When CaYRh2 (space group P4/mmm) is calculated with DFT (r2SCAN), the nearest-neighbour bond length d(Y–Rh) is 2.90 angstrom and the nearest-neighbour bond length d(Ca–Rh) is 3.02 angstrom. When AlCuMg (space group Amm2, #38) is calculated with DFT (r2SCAN), the nearest-neighbour bond length d(Cu–Al) is 2.51 angstrom and the nearest-neighbour bond length d(Mg–Cu) is 2.84 angstrom. We ran DFT (r2SCAN) on AlIr$_{2}$TiY (space group I$\bar{4}$m2, #119) and found that its nearest-neighbour bond length d(Ir–Al) is 2.53 angstrom, its nearest-neighbour bond length d(Ti–Ir) is 2.53 angstrom and its nearest-neighbour bond length d(Y–Ir) is 3.13 angstrom. We ran DFT (r2SCAN) on Pa$_{2}$AgLiO$_{6}$ (space group R3, #146) and found that its nearest-neighbour bond length d(Li–O) is 2.07 angstrom, its nearest-neighbour bond length d(Pa–O) is 2.18 angstrom and its nearest-neighbour bond length d(Ag–O) is 2.25 angstrom. When C7H8CuIN2O (space group P-1) is calculated with r2SCAN+rVV10, the nearest-neighbour bond length d(H–O) is 0.99 angstrom, the nearest-neighbour bond length d(H–C) is 1.08 angstrom, the nearest-neighbour bond length d(N–C) is 1.29 angstrom, the shortest C–C bond length is 1.38 angstrom, the nearest-neighbour bond length d(N–Cu) is 1.98 angstrom and the nearest-neighbour bond length d(H–I) is 2.42 angstrom. When Cs2AgPuCl6 (space group Fm-3m) is calculated with r2SCAN+U, the nearest-neighbour bond length d(Pu–Cl) is 2.71 angstrom, the nearest-neighbour bond length d(Ag–Cl) is 2.72 angstrom and the nearest-neighbour bond length d(Cs–Cl) is 3.84 angstrom. We ran DFT (r2SCAN) on GaPtRh$_{2}$ (space group P4/mmm, #123) and found that its nearest-neighbour bond length d(Rh–Ga) is 2.70 angstrom and its nearest-neighbour bond length d(Rh–Pt) is 2.70 angstrom. We ran DFT (r2SCAN) on Al$_{5}$Pt$_{2}$Ba (space group Immm, #71) and found that its nearest-neighbour bond length d(Pt–Al) is 2.38 angstrom and its nearest-neighbour bond length d(Ba–Pt) is 3.52 angstrom. When Pa2MgSb2N2 (space group C2/m) is calculated with DFT (r2SCAN), the nearest-neighbour bond length d(Mg–N) is 2.14 angstrom, the nearest-neighbour bond length d(Pa–N) is 2.24 angstrom and the nearest-neighbour bond length d(Mg–Sb) is 2.97 angstrom. We ran DFT (r2SCAN) on Mg2Ir5SiB2 (space group P4/mbm) and found that its nearest-neighbour bond length d(Ir–B) is 2.17 angstrom, its nearest-neighbour bond length d(Ir–Si) is 2.52 angstrom and its nearest-neighbour bond length d(Mg–B) is 2.63 angstrom. When NpBi$_{2}$O$_{6}$ (space group Pnnm, #58) is calculated with DFT (r2SCAN), the nearest-neighbour bond length d(Np–O) is 1.85 angstrom and the nearest-neighbour bond length d(Bi–O) is 2.16 angstrom. When GaIrRhSc (space group Pmmm, #47) is calculated with DFT (r2SCAN), the nearest-neighbour bond length d(Ir–Ga) is 2.68 angstrom and the nearest-neighbour bond length d(Sc–Rh) is 2.68 angstrom. When IrRh$_{5}$W$_{2}$ (space group Amm2, #38) is calculated with DFT (r2SCAN), the shortest Rh–Rh bond length is 2.68 angstrom, the nearest-neighbour bond length d(W–Rh) is 2.68 angstrom and the nearest-neighbour bond length d(W–Ir) is 2.69 angstrom. When IrBr$_{3}$Cl (space group Cc, #9) is calculated with r2SCAN+rVV10, the nearest-neighbour bond length d(Ir–Cl) is 2.28 angstrom and the nearest-neighbour bond length d(Ir–Br) is 2.41 angstrom. We ran r2SCAN+rVV10 on C$_{16}$H$_{16}$N$_{2}$ (space group Cc, #9) and found that its nearest-neighbour bond length d(C–H) is 1.08 angstrom, its nearest-neighbour bond length d(C–N) is 1.29 angstrom and its shortest C–C bond length is 1.38 angstrom. When Ta3Si2 (space group P4/mbm) is calculated with DFT (r2SCAN), the shortest Si–Si bond length is 2.42 angstrom and the nearest-neighbour bond length d(Ta–Si) is 2.58 angstrom. When CsLi$_{2}$O$_{3}$H$_{3}$ (space group P2$_{1}$/m, #11) is calculated with DFT (r2SCAN), the nearest-neighbour bond length d(O–H) is 0.96 angstrom, the nearest-neighbour bond length d(Li–O) is 1.93 angstrom and the nearest-neighbour bond length d(Cs–O) is 3.03 angstrom. When Ga$_{3}$Pd$_{12}$Sb (space group P4/mmm, #123) is calculated with DFT (r2SCAN), the nearest-neighbour bond length d(Pd–Ga) is 2.71 angstrom, the shortest Pd–Pd bond length is 2.74 angstrom and the nearest-neighbour bond length d(Pd–Sb) is 2.78 angstrom. When Y2CoZn (space group P21/m) is calculated with DFT (r2SCAN), the nearest-neighbour bond length d(Co–Zn) is 2.51 angstrom and the nearest-neighbour bond length d(Y–Co) is 2.90 angstrom. We ran DFT (r2SCAN) on InNbZr$_{2}$ (space group P4/mmm, #123) and found that its nearest-neighbour bond length d(Zr–Nb) is 2.97 angstrom and its nearest-neighbour bond length d(Zr–In) is 3.09 angstrom. When AlPt$_{2}$TiLa (space group I$\bar{4}$m2, #119) is calculated with DFT (r2SCAN), the nearest-neighbour bond length d(Pt–Al) is 2.58 angstrom, the nearest-neighbour bond length d(Ti–Pt) is 2.58 angstrom and the nearest-neighbour bond length d(La–Pt) is 3.25 angstrom. When Ba2ZrSe4 (space group I4/mmm) is calculated with r2SCAN+rVV10, the nearest-neighbour bond length d(Zr–Se) is 2.58 angstrom and the nearest-neighbour bond length d(Ba–Se) is 3.17 angstrom. When Rb3As2Cl9 (space group P-3m1) is calculated with r2SCAN+rVV10, the nearest-neighbour bond length d(As–Cl) is 2.34 angstrom and the nearest-neighbour bond length d(Rb–Cl) is 3.50 angstrom. We ran DFT (r2SCAN) on Pa2S5 (space group C2/c) and found that its nearest-neighbour bond length d(Pa–S) is 2.61 angstrom.